First-principles data

HSE06 predicts that a neutral P vacancy in a sheet of AuPS2 (32-atom cell) (remark: doubtful) has an ionization potential of 6.0 eV.